Simulation summary

Task: estimate the PBE0 result for monoclinic O4WZn.
Answer: Debye temperature 376 K